Simulation summary

Task: estimate the transition-state theory on r2SCAN+rVV10 result for the reaction HfCpCl3 → Hf(C5H5)Cl2* + Cl* (HfCpCl3 = trichloro(cyclopentadienyl)hafnium) at a full inhibitor layer of bis(dimethylamino)dimethylsilane (bound by SiMe2(NMe2)2 → SiC6H17N2* + ½ H2; 1.9 per nm²), less one molecule per cell, on clean Ru(0001) (1.57 nm² cell, gas at 10 Pa) (remark: not checked against measurements; with estimated vibrations).
Answer: Arrhenius activation energy Ea with the adsorbed state as initial state, T = 250 °C 0.27 eV, lg(A/s⁻¹) for the forward reaction of the adsorbed reactant, T = 250 °C 13.1, log k (base 10, k in s⁻¹) for the surface reaction from the adsorbed state at 250 °C 10.5, log10 of the rate constant of the reverse reaction in s⁻¹ at 250 °C 9.3 and log10 of the site-normalised forward rate (s⁻¹) at 250 °C, reverse step neglected 4.1

Q: What does transition-state theory on r2SCAN+rVV10 give for the reaction MoCl5 → MoCl4* + Cl* at a full inhibitor layer of bis(dimethylamino)dimethylsilane (bound by SiMe2(NMe2)2 + H* → SiC4H12N* + C2H7N; 1.7 per nm²) on amorphous HfO2 with 6.7 OH per nm² (1.19 nm² cell, gas at 10 Pa) (remark: not checked against measurements; a higher saddle may lie on the way; an unconfirmed saddle; one patch of a glass that a learned potential made; with estimated vibrations)?
A: The Arrhenius activation energy Ea with the adsorbed state as initial state, T = 400 °C is 0.30 eV, the lg(A/s⁻¹) for the forward reaction of the adsorbed reactant, T = 400 °C is 11.2, the log k (base 10, k in s⁻¹) for the surface reaction from the adsorbed state at 400 °C is 8.9 and the log10 of the site-normalised forward rate (s⁻¹) at 400 °C, reverse step neglected is 1.3.

Q: What does transition-state theory on optB88-vdW//r2SCAN+rVV10 give for the reaction Ru(C6H6)(chd·H)* + H2 → RuH(C6H6)(chd·H)* + H* (with that H on an atom that held the fragment, and then RuC12H16 leaves to the gas) on amorphous SiO2 with 4.1 OH per nm², carrying the product of O-H* + Ru(C6H6)(chd) → O-Ru(C6H6)(chd·H)* (1.45 nm² cell, gas at 10 Pa) (remark: not checked against measurements; a lower path may exist; one patch of a glass that a learned potential made; the precursor's own reaction is doubtful; the reference surface relaxed to a lower form; the slab has a lower form; with estimated vibrations)?
A: The Arrhenius activation energy Ea with the adsorbed state as initial state, T = 250 °C is 0.80 eV, the log k (base 10, k in s⁻¹) for the surface reaction from the adsorbed state at 250 °C is 4.4, the log10 of the rate constant of the reverse reaction in s⁻¹ at 250 °C is 7.0 and the lg of the reactive collision probability at the surface at 250 °C is -11.2.

Q: What does transition-state theory on optB88-vdW//r2SCAN+rVV10 give for the reaction [C2H5O]* + HfCl4 → Cl* + [C2H5O]HfCl3 at a full inhibitor layer of ethanol (bound by EtOH → C2H5O* + ½ H2; 5.9 per nm²) on clean Mo(110) (1.54 nm² cell, gas at 10 Pa) (remark: not checked against measurements; from a constrained structure, not a true saddle; the top may be a constrained point on the way into the layer; with estimated vibrations)?
A: The Arrhenius activation energy Ea with the adsorbed state as initial state, T = 250 °C is 1.06 eV, the log k (base 10, k in s⁻¹) for the surface reaction from the adsorbed state at 250 °C is 2.3, the log10 of the rate constant of the reverse reaction in s⁻¹ at 250 °C is -4.3 and the lg of the reactive collision probability at the surface at 250 °C is -9.7.

Q: What does transition-state theory on HSE06-D3(BJ)//r2SCAN+rVV10 give for the reaction [C2H3O2]* + Hf(MeCp)2Me2 → Me* + [C2H3O2]Hf(MeCp)2Me (Hf(MeCp)2Me2 = dimethylbis(methylcyclopentadienyl)hafnium) at a full inhibitor layer of acetic acid (bound by AcOH + NH2* → C2H3O2* + NH3; 4.3 per nm²), less one molecule per cell, on amorphous Si3N4 with 4.3 NH2 and 4.3 NH per nm² (1.16 nm² cell, gas at 10 Pa) (remark: not checked against measurements; crowded by its periodic images; from a constrained structure, not a true saddle; its edge-sharing tetrahedra may be unusually reactive; one patch of a glass that a learned potential made; the slab has a lower form; with estimated vibrations)?
A: The Arrhenius activation energy Ea with the adsorbed state as initial state, T = 250 °C is 1.79 eV and the log k (base 10, k in s⁻¹) for the surface reaction from the adsorbed state at 250 °C is -5.2.

Task: estimate the transition-state theory on r2SCAN+rVV10 result for the reaction [C4H9O3P]H* + Hf(NMe2)4 → [C4H9O3P]Hf(NMe2)3* + HNMe2 (Hf(NMe2)4 = tetrakis(dimethylamido)hafnium) at a full inhibitor layer of butylphosphonic acid (bound by BuPO3H2 → PC4H10O3* + ½ H2; 5.6 per nm²) on bare TiN(100) surface (1.78 nm² cell, gas at 10 Pa) (remark: not checked against measurements; from a constrained structure, not a true saddle; its electronic state is in doubt; with estimated vibrations).
Answer: Arrhenius activation energy Ea with the adsorbed state as initial state, T = 250 °C 6.36 eV, lg(A/s⁻¹) for the forward reaction of the adsorbed reactant, T = 250 °C 7.8 and log k (base 10, k in s⁻¹) for the surface reaction from the adsorbed state at 250 °C -53.4

Task: estimate the transition-state theory on rev-vdW-DF2//r2SCAN+rVV10 result for the reaction HfI4 → HfI3* + I* at a full inhibitor layer of butanethiol (bound by BuSH → C4H9* + S* + ½ H2; 2.7 per nm²), less one molecule per cell, on clean W(110) (1.48 nm² cell, gas at 10 Pa) (remark: not checked against measurements; from a constrained structure, not a true saddle; the inhibitors move aside, over an unknown barrier; with estimated vibrations).
Answer: Arrhenius activation energy Ea with the adsorbed state as initial state, T = 250 °C 0.10 eV, log k (base 10, k in s⁻¹) for the surface reaction from the adsorbed state at 250 °C 12.2, log10 of the rate constant of the reverse reaction in s⁻¹ at 250 °C 11.7 and log10 of the site-normalised forward rate (s⁻¹) at 250 °C, reverse step neglected 3.9

Q: What does transition-state theory on rev-vdW-DF2//r2SCAN+rVV10 give for the reaction HfCp(NMe2)3 → C11H22HfN3* + H* (by C-H scission; HfCp(NMe2)3 = (cyclopentadienyl)tris(dimethylamido)hafnium) at a full inhibitor layer of trichloro(propyl)silane (bound by Si(nPr)Cl3 → SiC3H7Cl2* + Cl*; 2.0 per nm²) on bare Cu(111) (1.48 nm² cell, gas at 10 Pa) (remark: not checked against measurements; the inhibitors move aside, over an unknown barrier; with estimated vibrations)?
A: The Arrhenius activation energy Ea with the adsorbed state as initial state, T = 250 °C is 0.70 eV, the log k (base 10, k in s⁻¹) for the surface reaction from the adsorbed state at 250 °C is 6.0 and the lg of the reactive collision probability at the surface at 250 °C is -7.0.

Q: What does transition-state theory on optB88-vdW//r2SCAN+rVV10 give for the reaction [C6H5N]H* + Mo(NMe2)4 → [C6H5N]Mo(NMe2)3* + HNMe2 (Mo(NMe2)4 = tetrakis(dimethylamido)molybdenum) at a full inhibitor layer of aniline (bound by aniline + OH* → C6H6N* + H2O; 4.5 per nm²) on OH-terminated amorphous Al2O3 (7.2 OH nm⁻²) (1.11 nm² cell, gas at 10 Pa) (remark: not checked against measurements; from a constrained structure, not a true saddle; one patch of a glass that a learned potential made; the slab has a lower form; with estimated vibrations)?
A: The Arrhenius activation energy Ea with the adsorbed state as initial state, T = 250 °C is 6.00 eV, the log k (base 10, k in s⁻¹) for the surface reaction from the adsorbed state at 250 °C is -48.4 and the lg of the reactive collision probability at the surface at 250 °C is -59.7.

Task: estimate the transition-state theory on rev-vdW-DF2//r2SCAN+rVV10 result for the reaction [C2H3O2]* + Hf(NMe2)4 → NMe2* + [C2H3O2]Hf(NMe2)3* (Hf(NMe2)4 = tetrakis(dimethylamido)hafnium) at a full inhibitor layer of acetic acid (bound by AcOH + OH* → C2H3O2* + H2O; 3.8 per nm²) on OH-terminated disordered RuO2 layer on Ru(0001) at 3.8 OH/nm², modelling native ruthenium oxide (1.57 nm² cell, gas at 10 Pa) (remark: not checked against measurements; from a constrained structure, not a true saddle; its electronic state is in doubt; one patch of a glass that a learned potential made; other bonds change too; with estimated vibrations).
Answer: Arrhenius activation energy Ea with the adsorbed state as initial state, T = 250 °C 0.14 eV, log k (base 10, k in s⁻¹) for the surface reaction from the adsorbed state at 250 °C 11.7, log10 of the rate constant of the reverse reaction in s⁻¹ at 250 °C 9.0 and log10 of the site-normalised forward rate (s⁻¹) at 250 °C, reverse step neglected 2.1

Q: What does transition-state theory on r2SCAN+rVV10 give for the reaction O-H* + HfCpCl3 → O-Hf(C5H5)Cl2* + HCl (HfCpCl3 = trichloro(cyclopentadienyl)hafnium) on amorphous TiO2 with 4.1 OH per nm² (1.46 nm² cell, gas at 10 Pa) (remark: this method missed its lab check on sticking probabilities; one patch of a glass that a learned potential made; with estimated vibrations)?
A: The Arrhenius activation energy Ea with the adsorbed state as initial state, T = 250 °C is 0.53 eV, the lg(A/s⁻¹) for the forward reaction of the adsorbed reactant, T = 250 °C is 13.0, the log k (base 10, k in s⁻¹) for the surface reaction from the adsorbed state at 250 °C is 8.0, the log10 of the rate constant of the reverse reaction in s⁻¹ at 250 °C is 11.4 and the lg of the reactive collision probability at the surface at 250 °C is 0.0.